Simulation summary

With r2SCAN, we obtain for Hf_{Zr}^0 in HfZrCTe (space group P63mc, no. 186) (simulation box of 32 atoms) a density of electronic states g(E) within roughly 0.4 eV on either side of the Fermi level of 0.250 states/eV per atom.

Calculations on HfTi5NbN7 (space group Imm2, no. 44) with WC yield a density of electronic states g(E) within roughly 0.4 eV on either side of the Fermi level of 0.417 states/eV per atom.

With r2SCAN+SOC, we obtain for Va_{Se}^0 (next to 1 Ta and 2 W) in a sheet of TaWS2Se2 (simulation box of 36 atoms) a density of electronic states g(E) within roughly 0.4 eV on either side of the Fermi level of 0.361 states/eV per atom.

Calculations on Va_{V}^0 (site 1 of 5) in V14MoIr (space group P4/mmm, no. 123) (simulation box of 32 atoms) with r2SCAN yield a density of electronic states g(E) within roughly 0.4 eV on either side of the Fermi level of 1.242 states/eV per atom.

With r2SCAN, we obtain for Ni_{Se}^0 (next to 4 Co) in Co5NiSe8 (space group I-4m2, no. 119) (simulation box of 28 atoms) (remark: doubtful) a density of electronic states g(E) within roughly 0.4 eV on either side of the Fermi level of 0.569 states/eV per atom, a spin polarization near EF of 6.60 % and a largest on-site spin moment of 1.972 Bohr magnetons.

With HSE06, we obtain for Va_{Ti}^0 (next to 3 C, 1 N and 2 O) in Ti8C4NO3 (space group R-3m, no. 166) (simulation box of 32 atoms) a density of electronic states g(E) within roughly 0.4 eV on either side of the Fermi level of 0.258 states/eV per atom.

With HSE06, we obtain for Ni_{Rh} in IrRh2Co4 (space group C2/m, no. 12) (1 out of 10) a density of electronic states g(E) within roughly 0.4 eV on either side of the Fermi level of 0.406 states/eV per atom, a spin polarization near EF of -40.63 %, a total spin moment per cell of 53.26 Bohr magnetons and a largest on-site spin moment of 2.305 Bohr magnetons.

Calculations on BaCu2AgIn (space group I4mm, no. 107) with r2SCAN yield a density of electronic states g(E) within roughly 0.4 eV on either side of the Fermi level of 0.445 states/eV per atom.

Calculations on BaYIn2 (space group P4/mmm) with r2SCAN+SOC yield a density of electronic states g(E) within roughly 0.4 eV on either side of the Fermi level of 0.607 states/eV per atom.

With r2SCAN, we obtain for Na substituting for Nb in Nb3Te (space group Pm-3n) (1 in 24) a density of electronic states g(E) within roughly 0.4 eV on either side of the Fermi level of 0.541 states/eV per atom.

With LDA, we obtain for NiAs-type AlAs a density of electronic states g(E) within roughly 0.4 eV on either side of the Fermi level of 0.224 states/eV per atom.

Calculations on BaScV2O8 (space group P-3m1, no. 164) with r2SCAN (remark: doubtful) yield a density of electronic states g(E) within roughly 0.4 eV on either side of the Fermi level of 0.529 states/eV per atom.

With PBEsol, we obtain for In substituting for Mg in Mg2LaPt (space group Cmcm) (1 in 12) a density of electronic states g(E) within roughly 0.4 eV on either side of the Fermi level of 0.550 states/eV per atom.

Calculations on Hf substituting for Ti in Sr3Ti2AlO9 (space group P-3m1) (1 in 6) with r2SCAN yield a density of electronic states g(E) within roughly 0.4 eV on either side of the Fermi level of 0.380 states/eV per atom.

With HSE06, we obtain for Ge2SbTe4 (space group P-1, no. 2) a density of electronic states g(E) within roughly 0.4 eV on either side of the Fermi level of 0.322 states/eV per atom.

Calculations on Va_{Se}^0 (site 1 of 7) in V2Pt2SSe7 (space group Pm, no. 6) (simulation box of 24 atoms) with r2SCAN+D3(BJ) yield a density of electronic states g(E) within roughly 0.4 eV on either side of the Fermi level of 0.338 states/eV per atom, a spin polarization near EF of 40.61 %, a total spin moment per cell of 3.663 Bohr magnetons and a largest on-site spin moment of 1.271 Bohr magnetons.

Calculations on Ba substituting for Sc in rock-salt ScS (space group Fm-3m) (1 in 16) with HSE06 yield a density of electronic states g(E) within roughly 0.4 eV on either side of the Fermi level of 0.436 states/eV per atom.

With LDA, we obtain for Ti4ZnN3 (space group P63/mmc, no. 194) a density of electronic states g(E) within roughly 0.4 eV on either side of the Fermi level of 0.490 states/eV per atom.

With HSE12s, we obtain for Si_{Al} (next to 8 Al and 4 Rh) in Rh2Al5 (space group P63/mmc, no. 194) (1 out of 20) a density of electronic states g(E) within roughly 0.4 eV on either side of the Fermi level of 0.187 states/eV per atom.

Calculations on Ta_{Hf} in Hf2Si (space group I4/mcm, no. 140) (1 out of 16) with rev-vdW-DF2 yield a density of electronic states g(E) within roughly 0.4 eV on either side of the Fermi level of 0.442 states/eV per atom.

Calculations on LaNiRuGe2 (space group F222, no. 22) with r2SCAN+rVV10 yield a density of electronic states g(E) within roughly 0.4 eV on either side of the Fermi level of 0.584 states/eV per atom.

Calculations on CuAu23Si4 (space group I4/mmm, no. 139) with HSE06 yield a density of electronic states g(E) within roughly 0.4 eV on either side of the Fermi level of 0.269 states/eV per atom.

Calculations on a neutral Zn vacancy in Au6ZnGa (space group C2/m) (32-atom cell) with r2SCAN (remark: doubtful) yield a density of electronic states g(E) within roughly 0.4 eV on either side of the Fermi level of 0.252 states/eV per atom.

With HSE12, we obtain for a neutral La-on-Ca antisite in Ca2La4As3N2 (space group I4/mmm) (33-atom cell) a density of electronic states g(E) within roughly 0.4 eV on either side of the Fermi level of 0.196 states/eV per atom.